Calculations on As-site Se complexed with an As-site vacancy in GaAs (net spin 1 μB at charge +1 and 0 μB at charge 0) with hybrid DFT (HSE06) (remark: one charge is never the lowest (negative U); one vibration describes it poorly; such values missed their lab check) yield an effective mode energy in charge state +1, one-dimensional +1/0 configuration coordinate of 8 meV, an electron–phonon coupling strength (Huang–Rhys factor) in charge state 0, from the geometry of charge state +1 of 34, an effective mode energy in charge state 0, one-dimensional +1/0 configuration coordinate of 11 meV and an emission FWHM at 0 K for electron capture in charge state +1 of 0.06 eV.